RuO4/a-SiO2 (dried surface, strained exposed Si, 1.4 free OH nm⁻²) (coverage 0.69 per nm², intact) was studied in RPA+rSE@PBEsol//r2SCAN+rVV10 (remark: not checked against measurements; one small patch, and a learned potential made the glass; the surface is metastable, as it has a lower form), where its adsorption energy E_ads (negative = exothermic) equals -1.02 eV.